Simulation summary

According to DFT-r2SCAN, orthorhombic titanium nickel nitride (Ti4NiN2) (Cmcm) has a colour CIELAB (L*) of 75, a colour CIELAB (a*) of 3, a colour CIELAB (b*) of 2 and a colour CIELAB (C*) of 3.
At the r2SCAN+U level, tetragonal nickel rhodium oxide (NiRhO4) (I41md) shows a colour CIELAB (L*) of 68, a colour CIELAB (a*) of 2, a colour CIELAB (b*) of 20 and a colour CIELAB (C*) of 20.
According to DFT-r2SCAN, CaTaRh (P4/nmm) has a colour CIELAB (L*) of 73, a colour CIELAB (a*) of 2, a colour CIELAB (b*) of 10 and a colour CIELAB (C*) of 11.
According to DFT-r2SCAN, tetragonal intermetallic YCuGa5 (P4/mmm) has a colour CIELAB (L*) of 86, a colour CIELAB (a*) of -2, a colour CIELAB (b*) of -1 and a colour CIELAB (C*) of 2.
According to DFT-r2SCAN, tetragonal intermetallic CaPt2Au4 (I4/mmm) has a colour CIELAB (L*) of 77, a colour CIELAB (a*) of 5, a colour CIELAB (b*) of 5 and a colour CIELAB (C*) of 7.
At the DFT-r2SCAN level, cubic intermetallic Tm3Ni6Al2 (Im-3m) shows a colour CIELAB (L*) of 85, a colour CIELAB (a*) of -2, a colour CIELAB (b*) of 10 and a colour CIELAB (C*) of 10.
According to DFT-r2SCAN, Cu3Te2 (P21/m) has a colour CIELAB (L*) of 62, a colour CIELAB (a*) of -3, a colour CIELAB (b*) of -8 and a colour CIELAB (C*) of 9.
At the DFT-r2SCAN level, hexagonal scandium palladium antimonide (ScPdSb) (P63mc) shows a colour CIELAB (L*) of 74, a colour CIELAB (a*) of 0.00, a colour CIELAB (b*) of -4 and a colour CIELAB (C*) of 4.
According to DFT-r2SCAN, ScTaRu2 (Pmma) has a colour CIELAB (L*) of 78, a colour CIELAB (a*) of 0.00, a colour CIELAB (b*) of 1 and a colour CIELAB (C*) of 1.
At the DFT-r2SCAN level, SrAuGa3 (Cmcm) shows a colour CIELAB (L*) of 80, a colour CIELAB (a*) of 2, a colour CIELAB (b*) of 3 and a colour CIELAB (C*) of 4.
According to DFT-r2SCAN, Zr3Cu4Zn2 (P-3m1) has a colour CIELAB (L*) of 75, a colour CIELAB (a*) of 3, a colour CIELAB (b*) of 1 and a colour CIELAB (C*) of 3.
At the r2SCAN+rVV10 level, La6As5F (C2/m) shows a colour CIELAB (L*) of 62, a colour CIELAB (a*) of -1, a colour CIELAB (b*) of 0.00 and a colour CIELAB (C*) of 1.
At the DFT-r2SCAN level, tetragonal manganese tantalum germanide (Mn2TaGe) (I4/mmm) shows a colour CIELAB (L*) of 80, a colour CIELAB (a*) of 1, a colour CIELAB (b*) of 1 and a colour CIELAB (C*) of 2.
According to DFT-r2SCAN, orthorhombic intermetallic Ag6Zn6Bi (Immm) has a colour CIELAB (L*) of 88, a colour CIELAB (a*) of 1, a colour CIELAB (b*) of -1 and a colour CIELAB (C*) of 1.
At the DFT-r2SCAN level, tetragonal strontium iridium silver antimonide (Sr2Ir3AgSb4) (P-4m2) shows a colour CIELAB (L*) of 70, a colour CIELAB (a*) of 4, a colour CIELAB (b*) of 8 and a colour CIELAB (C*) of 9.
At the DFT-r2SCAN level, Pd7SnP2 (I4/mmm) shows a colour CIELAB (L*) of 79, a colour CIELAB (a*) of -1, a colour CIELAB (b*) of 8 and a colour CIELAB (C*) of 9.
At the DFT-r2SCAN level, Ag2AuGe (F-43m) shows a colour CIELAB (L*) of 84, a colour CIELAB (a*) of 0.00, a colour CIELAB (b*) of 3 and a colour CIELAB (C*) of 3.
At the DFT-r2SCAN level, trigonal intermetallic SrZrPt2Zn2 (P-3m1) shows a colour CIELAB (L*) of 80, a colour CIELAB (a*) of 0.00, a colour CIELAB (b*) of 9 and a colour CIELAB (C*) of 9.
According to DFT-r2SCAN, orthorhombic yttrium germanide (Y5Ge6) (Cmmm) has a colour CIELAB (L*) of 73, a colour CIELAB (a*) of 2, a colour CIELAB (b*) of -2 and a colour CIELAB (C*) of 3.
At the DFT-r2SCAN level, hexagonal intermetallic Hf6CoSn2 (P-62m) shows a colour CIELAB (L*) of 76, a colour CIELAB (a*) of 0.00, a colour CIELAB (b*) of 5 and a colour CIELAB (C*) of 5.
According to DFT-r2SCAN, rhombohedral lanthanum iridium selenide (LaIr4Se8) (R-3m) has a colour CIELAB (L*) of 68, a colour CIELAB (a*) of -1, a colour CIELAB (b*) of 0.00 and a colour CIELAB (C*) of 1.
At the DFT-r2SCAN level, Y2Ir2Ga3 (C2/m) shows a colour CIELAB (L*) of 74, a colour CIELAB (a*) of 2, a colour CIELAB (b*) of 5 and a colour CIELAB (C*) of 5.
According to DFT-r2SCAN, orthorhombic intermetallic Zr3Ru4Al (Pmmm) has a colour CIELAB (L*) of 75, a colour CIELAB (a*) of 1, a colour CIELAB (b*) of -1 and a colour CIELAB (C*) of 2.
According to DFT-r2SCAN, orthorhombic intermetallic MgCu6Zn6 (Immm) has a colour CIELAB (L*) of 91, a colour CIELAB (a*) of -2, a colour CIELAB (b*) of 4 and a colour CIELAB (C*) of 4.
According to DFT-r2SCAN, YMgCu10 (Pmmm) has a colour CIELAB (L*) of 85, a colour CIELAB (a*) of 1, a colour CIELAB (b*) of 8 and a colour CIELAB (C*) of 8.
At the DFT-r2SCAN level, hexagonal intermetallic CaGa2 (P63/mmc) shows a colour CIELAB (L*) of 87, a colour CIELAB (a*) of -3, a colour CIELAB (b*) of 4 and a colour CIELAB (C*) of 5.
At the DFT-r2SCAN level, tetragonal barium nickel phosphide (BaNi6P2) (P4/mmm) shows a colour CIELAB (L*) of 79, a colour CIELAB (a*) of 1, a colour CIELAB (b*) of 8 and a colour CIELAB (C*) of 8.
According to DFT-r2SCAN, orthorhombic calcium scandium zirconium nitride (CaScZr2N4) (Imma) has a colour CIELAB (L*) of 42, a colour CIELAB (a*) of -6, a colour CIELAB (b*) of -24 and a colour CIELAB (C*) of 25.
At the DFT-r2SCAN level, tetragonal Ti2NiPtCu2Al2 (P-4m2) shows a colour CIELAB (L*) of 73, a colour CIELAB (a*) of 3, a colour CIELAB (b*) of 4 and a colour CIELAB (C*) of 5.
According to DFT-r2SCAN, tetragonal intermetallic CaY3Zn2 (P4/mmm) has a colour CIELAB (L*) of 79, a colour CIELAB (a*) of -2, a colour CIELAB (b*) of 9 and a colour CIELAB (C*) of 10.
At the DFT-r2SCAN level, TaNb4Al (C2/m) shows a colour CIELAB (L*) of 82, a colour CIELAB (a*) of 1, a colour CIELAB (b*) of 6 and a colour CIELAB (C*) of 6.
At the DFT-r2SCAN level, hexagonal ordered Mg0.25Zn0.75 (P63/mmc) shows a colour CIELAB (L*) of 93, a colour CIELAB (a*) of 1, a colour CIELAB (b*) of -1 and a colour CIELAB (C*) of 1.